First-principles data

crystal & system & functional & remark & result \\
\hline
decomposition of HCl* to Cl* and H* on the (110) surface of Al$_{3}$Ta, Al-terminated and precovered with 8.6 Cl per nm² & surface cell area 1.4 nm² & RPBE//rev-vdW-DF2 & the layer has a lower arrangement that the search missed; the surface itself rearranges; may include a further rebuilding of the surface & E$_{a}$,app (from the gas-phase reactant) 1.23 eV; transition-state destabilisation relative to the clean surface, both energies referenced to the gas (positive = less stable) 1.03 eV \\
amorphous In-Ga oxide (In:Ga = 1:2) & O atom (bonded to 3 In and 1 Ga; 3.94 Å from the defect) at interstitial H (charge +1; as a hydroxyl; nearest metals Ga at 2.3 Å, In at 2.7 Å, Ga at 3.1 Å, In at 3.3 Å and Ga at 3.3 Å) & LAK on r2SCAN geometries & such values missed their lab check; a learned potential made the glass & ¹⁷O quadrupole coupling constant (C_Q) 3.43 MHz \\